{"compound": "orthorhombic TaTiCu3Ga", "space_group": "Amm2, No. 38", "method": "vdW-DF-C09", "remark": "doubtful: it includes the strain energy of another functional's geometry", "energy of mixing ΔE_mix (reference states: Ti2Cu3Ga and Ta2Cu3Ga, both in space group Cmmm) [meV per atom]": 13.28}